Compound & Symmetry & Method & Remark & Result \\
\hline
AuTi4GeC2 & P-6m2 & DFT (r2SCAN) & - & titanium 3d occupation number per atom 2.8; titanium 3d band centre (filled states only, Fermi level at zero) -2.47 eV; gold 5d occupation number per atom 9.6; gold 5d band centre (filled states only, Fermi level at zero) -4.73 eV; germanium 4s occupation number per atom 1.5; germanium 4s band centre (filled states only, Fermi level at zero) -8.68 eV \\
C5H6N2O3 & P21/c & r2SCAN+rVV10 & - & ΔH_f -0.38 eV per atom \\
Zn2Ag3Y & P63/mmc & DFT (r2SCAN) & - & B_0 83 GPa \\
CuRuNiSi & F-43m & DFT (r2SCAN) & metallic, and in good metals electrons carry most of the heat & Pugh ratio (K/G) 2.97; speed of longitudinal sound waves 6.23 km s⁻¹; transverse sound velocity 3.01 km s⁻¹; mean acoustic wave velocity 3.38 km s⁻¹; Debye temperature θ_D 444 K; minimum lattice thermal conductivity 1.3 W/mK \\
Al3Ta3Ti2 & Pmmm & DFT (r2SCAN) & - & B_0 150 GPa \\
Rb2SCl4 & I4/mmm & hybrid DFT (HSE06) & - & theoretical smallest valence-to-conduction band separation at the same k-point 3.55 eV; theoretical band-gap energy (incl. SOC) 3.49 eV \\
PuInSc2O8 & Cmmm & r2SCAN+U & - & electric field gradient V_zz at Sc -2.62 ×10²¹ V/m²; electric field gradient asymmetry η at the scandium nucleus 0.17; magnitude of e²qQ/h at the Sc site 13.9 MHz; highest-frequency Sc NQR line 2.97 MHz; electric field gradient V_zz at In -17.7 ×10²¹ V/m²; electric field gradient asymmetry η at the indium nucleus 0.55 \\
TmFe2B2 & I4/mmm & DFT (r2SCAN) & - & real relative permittivity (n² − k²) at 633 nm 4.0; imaginary part of the dielectric function at 633 nm 22 \\
PaSbS4 & C2/m & r2SCAN+rVV10 & - & average QTAIM charge of Pa 2.32 e; average QTAIM charge of Sb 1.33 e; average QTAIM charge of S -0.91 e \\
VBa4N4 & P-1 & DFT (r2SCAN) & - & first-neighbor distance r(V–N) 1.81 Å; first-neighbor distance r(Ba–N) 2.62 Å \\
PdZrSc2O & P4/mmm & DFT (r2SCAN) & - & DOS at the Fermi level 0.85 per eV per atom \\
ZnCePN & R-3m & DFT (r2SCAN) & - & average atomic basin volume of cerium from Bader analysis 17.6 Å^3; average atomic basin volume of zinc from Bader analysis 13.3 Å^3; average atomic basin volume of phosphorus from Bader analysis 23.6 Å^3; average atomic basin volume of nitrogen from Bader analysis 14.4 Å^3 \\
Ga2PtSr & Cmcm & DFT (r2SCAN) & - & ΔH_f -0.81 eV per atom \\
Sc(NH3)2Br3 & P-1 & r2SCAN+rVV10 & - & energy above hull (E_hull) 0.0 meV atom⁻¹; E_coh 3.68 eV per atom; density 2.94 g cm⁻³ \\
CeLi2As2 & P-3m1 & DFT (r2SCAN) & - & occupied As 4p band center relative to the valence band maximum -1.24 eV \\
double perovskite barium holmium niobate & - & DFT (r2SCAN) & - & elastic tensor component C11 305 GPa; elastic tensor component C12 76.3 GPa; elastic tensor component C44 75.0 GPa \\